Task: estimate the rev-vdW-DF2 result for the band of the Ge-H stretch of GeH bonded to three Ge (one mode per cell) at the reacting site after the step S-H* + MoO2Cl2 → S-MoO2Cl* + HCl on SH/H-terminated Ge(100)-(2×1) (one of each per dimer, all SH on the same side of the dimer row) (1.3 nm² supercell) (remark: the product may have lower forms).
Answer: mean length of the stretching bonds 1.553 Å

Q: What does RPBE at r2SCAN's lattice give for Si on Zr's site next to Ta on Zr's site in monoclinic ZrO2 (P21/c) (charge +1, C1 symmetry, local vibrational mode: the highest of 2, mainly a stretch of O-Si) (remark: its lab check passed, but had no case like this)?
A: The harmonic wavenumber is 918 cm-1.

Q: What does r2SCAN+rVV10 on rev-vdW-DF2 geometries give for an ordered monolayer of the carboxylic acid C8H8O2 (R-COOH → RCOO* + H*, R = benzyl, H* on a surface anion) on adsorbate-free AlN(10-10) (1-molecule cell, 3.24 molecules/nm²) (remark: not checked against measurements)?
A: The reaction energy per molecule (from the uncoated surface and the gas, negative if favourable) is -5.32 eV.

Task: estimate the transition-state theory with Eckart tunneling on ωB97M-V//ωB97X-D3(BJ) result for the gas-phase reaction SiCl(CH3)(OCH3)2 + CH3OH → SiCl(OCH3)3 + CH4 (remark: this method missed its lab check on rates).
Answer: log10 of the rate constant in cm³ molecule⁻¹ s⁻¹ (100 °C, high-pressure limit) -37.0, log10 of the rate constant in cm³ molecule⁻¹ s⁻¹ (200 °C, high-pressure limit) -32.5, log10 of the rate constant in cm³ molecule⁻¹ s⁻¹ (300 °C, high-pressure limit) -29.5 and log10 of the rate constant in cm³ molecule⁻¹ s⁻¹ (400 °C, high-pressure limit) -27.4

Task: estimate the ωB97M-V//r2SCAN+rVV10 result for atomic N adsorbed on α-quartz SiO2(0001) with 9.7 F per nm² (coverage 0.70 per nm², reacted: NO (with O from the surface, on Si)) (remark: not checked against measurements; other products may be lower).
Answer: reactive adsorption energy from the gas (negative if exothermic) -0.50 eV

Q: What does DFT-r2SCAN give for a complex of a Ca-for-Ga substitution and a F-for-N substitution (CaGa–FN) in wurtzite gallium mononitride (#186) (q = +1) (remark: such values missed their lab check)?
A: The initial-state N 1s binding-energy shift from the perfect crystal (one atom 2.8 Å from the defect's centre) is -0.58 eV, the initial-state N 1s binding-energy shift from the perfect crystal (mean over 2 atoms 2.9 Å from the defect's centre) is -0.69 eV, the initial-state N 1s binding-energy shift from the perfect crystal (one atom 3.0 Å from the defect's centre) is 0.80 eV, the initial-state N 1s binding-energy shift from the perfect crystal (mean over 2 atoms 3.2 Å from the defect's centre) is 0.73 eV, the initial-state N 1s binding-energy shift from the perfect crystal (mean over 2 atoms 3.3 Å from the defect's centre) is 0.69 eV and the initial-state N 1s binding-energy shift from the perfect crystal (mean over 2 atoms 3.6 Å from the defect's centre) is 0.66 eV.

Task: estimate the LAK on r2SCAN geometries result for cubic BN (F-43m) with Ge at 3.12% of the B positions and a dopant density of 2.7 × 10²¹ /cm³ (periodic charge-neutral doping, pristine r2SCAN lattice constants, SOC not included) (remark: not checked against measurements).
Answer: number of free electrons per dopant 1

Q: What does r2SCAN with half a core hole give for an O atom (neighbours Ga at 1.82 Å (which has 4 O), Ga at 1.82 Å (4 O), Zn at 1.93 Å (4 O)) in a-GaZnO (Ga:Zn = 1:2) (non-defective cell, melt-quench realization 6, spectrum broadened by 1 eV, photon energies calibrated using the experimental ZnO peak) (remark: such values missed their lab check; a learned potential made the glass)?
A: The onset of the O K-edge absorption (where the cross-section reaches 0.25 Mb) is 533.03 eV, the centroid of the O K-edge absorption (over 528 to 548 eV) is 539.57 eV, the peak energy of the O K-edge absorption (1st of 3 peaks) is 536.3 eV, the peak energy of the O K-edge absorption (2nd of 3 peaks) is 537.8 eV and the peak energy of the O K-edge absorption (3rd of 3 peaks) is 541.5 eV.

Q: What does DFT-HSE06 give for Se on Si's site next to interstitial N in diamond cubic Si (Fd-3m) (in its lowest form at each charge)?
A: The relaxation volume (charge +1, Fermi level at the valence band top) is 14.9 Å³, the relaxation volume (charge +1, Fermi level at the conduction band bottom) is 12.0 Å³, the slope of the formation energy with tensile biaxial strain in the (001) plane (charge +1, Fermi level at the valence band top, minimum over orientations) is -150 meV/%, the slope of the formation energy with tensile biaxial strain in the (001) plane (charge +1, Fermi level at the valence band top, maximum over orientations) is -44 meV/%, the slope of the formation energy with tensile strain under uniaxial stress along [110] (charge +1, Fermi level at the valence band top, minimum over orientations) is -135 meV/% and the slope of the formation energy with tensile strain under uniaxial stress along [110] (charge +1, Fermi level at the valence band top, maximum over orientations) is 9 meV/%.

Task: estimate the r2SCAN+rVV10 result for the band of the skeletal bend at C bonded to three C and N (mixed with the skeletal bend at Mo bonded to four N; rock of CH3 bonded to C; one mode per cell) at the reacting site after the step N-H* + Mo(NtBu)2(NMe2)2 → N-Mo(NtBu)2(NMe2)* + HNMe2 on (0001) face of beta-Si3N4 carrying 6.0 NH2 sites and 6.0 NH sites per nm² (1.5 nm² supercell) (remark: such values missed their lab check in r2SCAN+rVV10; the product may have lower forms).
Answer: harmonic wavenumber 466 cm-1 and harmonic wavenumber with D in place of H 414 cm-1

Q: What does r2SCAN+rVV10 with HSE06 band edges give for Cd on Ge's site in alpha-GeSe (Pnma) (with the pure elements as reservoirs) (remark: not checked against measurements)?
A: The formation energy with Fermi level in mid gap is -0.31 eV and the most stable charge with Fermi level in mid gap is 0.00 e.

Q: What does PBEsol on HSE06 geometries give for Ta at an interstitial site (Ta_{i}) in sapphire (aluminium oxide) (charge -1, spin 1, about C1 symmetry, nucleus: Al with 6 O at 1.82 to 1.98 Å, 5.03 Å from the atom with the most spin) (remark: this charge is never the stable one; the ground state is unsure)?
A: The quadrupole coupling eQVzz/h of ²⁷Al is -4.00 MHz and the net spin on the atom (in its Voronoi cell) is 0.006 electrons.

Task: estimate the harmonic transition-state theory on r2SCAN+rVV10//rev-vdW-DF2 result for the reaction Ir(C2H4)2(acac)* → Ir(C2H4)(acac)* + C2H4* on Ir(211) precovered with 1.6 acac per nm² (1.82 nm² cell, acac: acetylacetonate) (remark: the same calculation in rev-vdW-DF2 missed its lab check on clean surfaces' barriers; the layer has a lower arrangement that the search missed; the barrier may be too high, as the path starts above the reactants' lowest state; the layer rearranges into a higher form than its reference, and a lower one may exist; the search may have missed a lower arrangement of the layer; DFT didn't follow the whole path; may be too fast, as any rise to the separated fragments isn't counted).
Answer: log10 of the forward rate constant in s⁻¹ (200 °C) 5.6, log10 of the forward rate constant in s⁻¹ (300 °C) 6.8, log10 of the forward rate constant in s⁻¹ (400 °C) 7.6 and log10 of the reaction probability per collision from the gas (300 °C, if the layer doesn't block it) 0.0

Task: estimate the DFT-HSE06 result for Ni at an interstitial site (Ni_{i}) in cubic ordered Ga0.75Al0.25P (#215) (ordered structure, atoms exchanged with the bulk elements) (remark: a lower state may be missing; a hybrid suits this metal reservoir poorly; not checked against measurements).
Answer: formation energy with Fermi level in mid gap 1.12 eV, most stable charge with Fermi level in mid gap 0.00 e, formation energy with Fermi level at valence band top (charge +1) 0.12 eV and formation energy with Fermi level at valence band top (charge 0) 1.12 eV

Q: What does DFT-HSE06 give for a Cd-for-Ge substitution (CdGe) in rutile germanium oxide (charge 0, spin 1, about D2h symmetry, nucleus: O with 2 Ge at 1.84 Å and 1 Cd at 2.04 Å, 2.04 Å from the atom with the most spin, mean of 2 alike)?
A: The isotropic ¹⁷O hyperfine coupling a is -31.6 MHz, the axial ¹⁷O hyperfine coupling b (A∥ = a + 2b) is -17.8 MHz, the quadrupole coupling eQVzz/h of ¹⁷O is 9.09 MHz, the field-gradient asymmetry η is 0.22, the net spin on the atom (in its Voronoi cell) is 0.202 electrons and the net s spin on the atom (in its PAW sphere) is 0.009 electrons.

Q: What does DFT-r2SCAN give for a Ga atom (bonded to 4 O; to 5 O without the defect; 3.83 Å from the defect) at interstitial H (charge -1; as a hydroxyl; nearest metals Ga at 2.4 Å, Zn at 2.5 Å, Zn at 2.5 Å, Ga at 2.8 Å and Ga at 3.0 Å) in a-GaZnO (Ga:Zn = 1:1) (remark: such values missed their lab check; a learned potential made the glass; metals trap two of the electrons; the sign means little, as η is near 1)?
A: The quadrupole coupling C_Q of ⁷¹Ga is 16.3 MHz and the field-gradient asymmetry η is 0.91.